Simulation summary

With r²SCAN+rVV10, we obtain for a Cl atom (bonded to Ta of the surface; one of 2 alike) of reacted SOCl2 (split into OS (on Ta) and 2 × Cl (on Ta)) on bare, distorted (100) surface of cubic TaN (adsorbed at an areal density of 0.65/nm²) (remark: the thin slab distorts; the surface is metastable, as it has a lower form; other products may be lower) an adsorbate–surface Cl–Ta bond length of 2.38 Å and a height relative to the topmost heavy atom of the surface before adsorption of 1.8 Å.

Calculations on Pd at the Ti position (Pd_Ti) in PZT 50/50 (R3m) with DFT-r2SCAN yield a Bader charge on Pd for defect charge state q = 0 of 1.56 e, a Bader charge on Pd for defect charge state q = -1 of 1.33 e, a Bader charge on Pd for defect charge state q = -2 of 1.08 e and a Bader charge on Pd for defect charge state q = -4 of 0.20 e.

With rev-vdW-DF2//r²SCAN+rVV10, we obtain for the reaction O(surface) + 1/2 S2(g) → S(surface) + 1/2 O2(g) on initially bare rutile TiO2(110), after replacing 0.9 O per nm² by S (lateral cell area of 1.15 nm²) (remark: not checked against measurements; sensitive to the slab's thickness) an average ΔE of reaction over the coverage range from zero to the present coverage of 2.33 eV.

Calculations on an O atom (neighbours Zn at 1.95 Å (which has 4 O), Zn at 1.95 Å (4 O), In at 2.08 Å (6 O), In at 2.53 Å (5 O); 2.95 Å from the defect) at an O vacancy holding one H (charge -1; as H on metal; the missing O was bonded to 1 In and 2 Zn; nearest metals Zn at 1.7 Å, Zn at 1.9 Å, In at 2.1 Å, Zn at 3.3 Å and Zn at 3.5 Å) in amorphous InZnO_x (In/Zn = 1/1) with HSE06 on r²SCAN geometries (remark: such values missed their lab check; a learned potential made the glass; it may ionize in a larger cell; metals trap two of the electrons, and in HSE06 such forms are almost never as stable as charge +1) yield a ¹⁷O quadrupolar coupling constant C_Q of 2.63 MHz and a η (EFG) of 0.64.

With harmonic transition-state theory on optB88-vdW//rev-vdW-DF2, we obtain for the reaction Ru(CH2CHCHCH2)(PhEt)* → Ru(CH2CHCHCH2)* + PhEt* on Ru(0001) precovered with 1.3 PhEt per nm² (1.59 nm² cell, PhEt: ethylbenzene) (remark: the same calculation in rev-vdW-DF2 missed its lab check on clean surfaces' barriers; an adsorbate's ring lies on the surface, and has nearly left its metal; an earlier saddle may be higher; may be too fast, as any rise to the separated fragments isn't counted) a log10 of the rate constant of the forward reaction in s⁻¹ at 200 °C of 12.3, a log10 of the rate constant of the forward reaction in s⁻¹ at 300 °C of 12.4 and a log10 of the rate constant of the forward reaction in s⁻¹ at 400 °C of 12.5.

With optB86b-vdW on r²SCAN geometries, we obtain for vacancy-mediated migration of Cr in Al3Ni2 (P-3m1) (substitutional on the Al site, paired with V_Al) (remark: not checked against measurements) an Eb(solute–vacancy), with Eb > 0 for attraction of 0.06 eV.

Calculations on a Cl atom (in AlCl2; bonded to Al, and to Hf of the surface; accepting an H bond from O) of reacted AlCl3 (split into AlCl2 (on Hf and O) and Cl (on Hf)) on hydroxylated monoclinic HfO2(001) surface (7.6 bridging OH/nm²) (adsorbed at an areal density of 0.95/nm²) with PBEsol ΔSCF on r²SCAN+rVV10 geometries (remark: its lab check passed, but had no case like this; other products may be lower) yield a binding energy Eb of the chlorine 2p3/2 level with respect to the vacuum level of the surface without adsorbates (calibrated to one measured line) of 203.92 eV.

Calculations on Ge at the Pb position (Ge_Pb) in orthorhombic lead zirconate (4g Wyckoff position, first shell of 4 oxygen atoms at an average distance of 2.50 Å, atoms exchanged with pure elemental reservoirs) with DFT-HSE06 (remark: not checked against measurements) yield a formation energy with the Fermi level at midgap of 0.21 eV, a ground-state defect charge for EF − EV = Eg/2 of 0.00 e, a defect formation energy of the +2 charge state for EF at the valence band edge of -3.14 eV, a defect formation energy of the 0 charge state for EF at the valence band edge of 0.21 eV and a defect formation energy of the -2 charge state for EF at the valence band edge of 7.83 eV.

With rev-vdW-DF2 on r²SCAN+rVV10 geometries, we obtain for one B atom on free-standing monolayer 1H-WS2 with one S vacancy in the upper face (where it lands from above) a total spin magnetic moment of 1 μB.

With DFT-r2SCAN, we obtain for an In atom (neighbours O at 2.05, 2.11, 2.13, 2.13 and 2.64 Å; nearest metal In at 3.21 Å; 2.4 Å from the defect) at an O vacancy (charge +2; the missing O was bonded to 2 In, 1 Ga and 1 Zn; nearest metals In at 2.4 Å, In at 2.5 Å, Ga at 2.6 Å, Zn at 2.9 Å and Zn at 3.0 Å) in amorphous In-Ga-Zn-O (In:Ga:Zn = 3:2:1) (remark: not checked against measurements; a learned potential made the glass; without the cell's charged background, about 0.2 eV higher per unit of positive charge; with the core hole its sign may differ) an In 1s BE shift (initial state only) vs. mean In BE of the defect-free film of 0.49 eV and a defect-induced initial-state shift in the In 1s binding energy of the same atom of 0.33 eV.

With r²SCAN on HSE06 geometries, we obtain for Mg at the Al position next to a N vacancy defect (Mg_Al–Vac_N) in wurtzite aluminum nitride (charge +1, spin 1/2, about Cs symmetry, nucleus: Al with 3 N at 1.82 to 1.83 Å, 3.6 Å from the atom with the most spin) an aluminum-27 nuclear quadrupole coupling eQV_zz/h of 27.0 MHz and a local spin population from Voronoi analysis of 0.093 electrons.

With transition-state theory on RPBE//r²SCAN+rVV10, we obtain for the reaction SiHCl* → SiCl* + H* (decomposition of an adsorbed fragment; the group's H moves to a surface Ge atom that is bonded to its site) bridging neighbouring atoms of two dimers in one row (Si and Si) on otherwise clean 2×1 surface of fully strained Si0.5Ge0.5(001) on Si, in-plane strain −2.0% (2.36 nm² slab cell) (remark: r2SCAN+rVV10 missed its lab check on barriers; one random arrangement of the alloy; the reference surface relaxed to a lower form) a log k (base 10, s⁻¹), 400 °C of 7.2, a log k (base 10, s⁻¹), 600 °C of 8.6, a log k (base 10, s⁻¹), 800 °C of 9.5 and a log k (base 10, s⁻¹), 1000 °C of 10.1.

With rev-vdW-DF2 on r²SCAN+rVV10 geometries, we obtain for the reaction Si-H + HBr → Si-Br + H2 of one molecule with one Si-H bond in Si52N56H16 supercell representing Si-rich amorphous SiN:H with 13 at% H (at one 1.5 Å bond picked for a low transition state and for a low product, with the attacked Si bonded to 1 H, 2 N and 1 Si, and the leaving H to 1 Si) (remark: barely checked against measurements; the glass is a bond-switching model; probably about 0.2 eV too low, to judge by coupled cluster on molecules) a saddle-point energy (isolated molecule + pristine glass taken as zero) of -0.12 eV and a ΔE‡ relative to the molecule's lowest minimum beside the bond of 0.17 eV.

Calculations on the band of the antisymmetric W-F stretch of F bonded to W (mixed with the W-O stretch of OH bonded to Ga and W; the lower in wavenumber of 2 such; one mode per cell) at the reacting site after the step O-WF5* + H2O → O-WF4(OH)* + HF (earlier: WF6 binds at O-H and loses F as HF) on amorphous InGaZnO4 slab bearing 6.9 OH per square nanometer of surface (lateral cell size 1.2 nm²) with DFT-PBEsol (remark: not checked against measurements; one small patch, and a learned potential made the glass; the product may have lower forms) yield an IR band intensity per simulation cell (electric field along the surface normal) of 2.0 km/mol.

Calculations on NiCp(NO) adsorbed on Al/Ni-terminated NiAl(110) precovered with 4.3 C2H5 per nm² (simulation cell of 0.94 nm² in the surface plane) with rev-vdW-DF2 (remark: the layer rearranges into a higher form than its reference, and a lower one may exist) yield a shortest Ni(adsorbate)–Ni(surface) bond length of 2.45 Å, a minimum bond length from adsorbed-species nickel to surface aluminum of 2.53 Å, a minimum bond length from adsorbed-species nitrogen to surface nickel of 1.88 Å, a minimum bond length from adsorbed-species nitrogen to surface aluminum of 1.91 Å, a minimum bond length from adsorbed-species oxygen to surface aluminum of 1.84 Å and a maximum Ni-C bond length within the adsorbate of 2.21 Å.

Calculations on intergranular diffusion of Cl along the Σ5 (001) twist grain boundary of fcc Rh with RPBE (remark: the same calculation in r2SCAN missed its lab check; may depend on the cell's width) yield a ΔE for moving the solute from its most stable bulk Rh site to the segregation site (negative = downhill) of -1.38 eV.